DFT results

formula	symmetry	case	method	result
(100)-oriented Al$_{5}$P$_{2}$As$_{3}$ surface	C2	4.4 Å film	PET-MAD-S 1.6 (machine-learned potential)	surface energy σ 1.62 J/m²
BaPb4Se5	Immm	(010) surface, 9.3 Å film	r²SCAN	VBM depth below vacuum 4.58 eV